Simulation summary

- clean InP(110), reaction Mg(C5H5)2(g) → MgC5H5* + C5H5* (dissociative adsorption; MgC5H5 goes to the P atom and C5H5 to the In atom) at two bonded surface atoms (bare In and bare P), 1.47 nm² cell: HSE06-D3(BJ)//r²SCAN+rVV10 (remark: not checked against measurements) adsorption energy of the reactant before it reacts (negative values mean binding) -1.47 eV, energy of the product relative to the separated reactants -1.14 eV
- Al_6 adsorbed on the (2×2) O(hcp)/Ru(0001) surface at 0.25 ML O coverage, unreacted with the surface: r²SCAN+rVV10 (remark: this method missed its lab check; a larger cell may hold a lower, longer shape; rests on an intact structure that is metastable against reacting with the surface; the slab's magnetism may be an artefact) energy of the heaped or upright form less the flat-lying form 1.10 eV